Simulation summary

## bare TiN(100), reaction [C6H6N]* + Ru(PhEt)(Et-chd) → [C6H6N]Ru(PhEt)* + Et-chd (Ru(PhEt)(Et-chd) = (1-ethyl-1,4-cyclohexadiene)(ethylbenzene)ruthenium) at a full inhibitor layer of aniline (bound by aniline → C6H6N* + ½ H2; 4.5 per nm²), 1.78 nm² cell
optB88-vdW//r²SCAN+rVV10 results
remark: not checked against measurements; from a constrained structure, not a true saddle; its electronic state is in doubt
apparent barrier (transition state vs. separated reactants): 5.57 eV
Ea from the adsorbed state: 6.34 eV

## methylated amorphous SiO2 with 2.8 × 10¹⁴ Si-CH3/cm² and 1.4 × 10¹⁴ OH/cm² (SiOCH model), reaction [C8H17O3P]H* + RuO4 → [C8H17O3P]ORuO2(OH)* at a full inhibitor layer of octylphosphonic acid (bound by OctPO3H2 + OH* → PC8H18O3* + H2O; 0.7 per nm²), supercell area of 1.45 nm²
HSE06-D3(BJ)//r²SCAN+rVV10 results
remark: not checked against measurements; its electronic state is in doubt; one patch of a glass that a learned potential made; the slab may have a lower form
apparent barrier (transition state vs. separated reactants): 0.53 eV
Ea from the adsorbed state: 1.02 eV

## amorphous-phase Si3N4, reaction Si-N + H2 → Si-H + H-N of one molecule with one Si-N bond, attack on Si bonded to 4 N, cleaving one typical 1.74 Å bond to N that links 3 Si, at 93° and 145° to that bond
rev-vdW-DF2 on r²SCAN+rVV10 geometries results
remark: barely checked against measurements; a learned potential made the glass; other bonds change too; probably about 0.2 eV too low, to judge by coupled cluster on molecules; the attacked bond doesn't fully break
barrier height ΔE‡ relative to the infinitely separated molecule and glass: 2.43 eV
activation energy relative to the molecule's lowest-energy state next to the bond: 1.18 eV

## clean (110) surface of tungsten, reaction Si2Cl6 → Si(SiCl3)Cl2* + Cl* at a full inhibitor layer of (dimethylamino)trimethylsilane (bound by SiMe3(NMe2) → SiC5H14N* + ½ H2; 2.0 per nm²), supercell area of 1.48 nm²
optB88-vdW//r²SCAN+rVV10 results
remark: not checked against measurements; from a constrained structure, not a true saddle; the inhibitors move aside, over an unknown barrier; the top may be a constrained point on the way into the layer
apparent barrier (transition state vs. separated reactants): 0.33 eV
ΔETS, inhibited minus uninhibited surface, each at its best site: 0.90 eV

## a-Al2O3 (7.2 OH/nm²), reaction O-H* + GaMe3 → O-GaMe2* + CH4 (GaMe3 = trimethylgallium), supercell area of 1.11 nm²
HSE06-D3(BJ)//r²SCAN+rVV10 results
remark: r2SCAN+rVV10 missed its lab check on barriers; one patch of a glass that a learned potential made; the slab has a lower form
apparent barrier (transition state vs. separated reactants): -0.79 eV

## clean (111) surface of copper, reaction Hf(OtBu)4 → C16H35HfO4* + H* (by C-H scission; Hf(OtBu)4 = tetrakis(tert-butoxo)hafnium) at a full inhibitor layer of pyridine (bound by pyridine → C5H4N* + ½ H2; 4.7 per nm²), supercell area of 1.48 nm²
r²SCAN+rVV10 results
remark: not checked against measurements; a higher saddle may lie on the way; the inhibitors move aside, over an unknown barrier
apparent barrier (transition state vs. separated reactants): 2.41 eV
Ea from the adsorbed state: 3.29 eV
ΔETS, inhibited minus uninhibited surface, each at its best site: 2.75 eV

## a-HfO2 (6.7 OH/nm²), reaction Ru(PhEt)(Et-chd) → Ru(PhEt)* + Et-chd (Ru(PhEt)(Et-chd) = (1-ethyl-1,4-cyclohexadiene)(ethylbenzene)ruthenium), supercell area of 1.19 nm²
HSE06-D3(BJ)//r²SCAN+rVV10 results
remark: r2SCAN+rVV10 missed its lab check on barriers; a higher saddle may lie on the way; a lower path may exist; a structure isn't fully relaxed; one patch of a glass that a learned potential made; the saddle may be that of another motion
apparent barrier (transition state vs. separated reactants): 0.88 eV

## clean (0001) surface of ruthenium, reaction Hf(NEtMe)4 → C12H31HfN4* + H* (by C-H scission; Hf(NEtMe)4 = tetrakis(ethylmethylamido)hafnium) at a full inhibitor layer of butanal (bound by butanal → C4H7O* + ½ H2; 3.8 per nm²), less one molecule per cell,, supercell area of 1.57 nm²
optB88-vdW//r²SCAN+rVV10 results
remark: not checked against measurements; the inhibitors move aside, over an unknown barrier
apparent barrier (transition state vs. separated reactants): -0.54 eV
Ea from the adsorbed state: 0.83 eV
ΔETS, inhibited minus uninhibited surface, each at its best site: 2.09 eV
ΔE, separated reactants → adsorbed products: -1.47 eV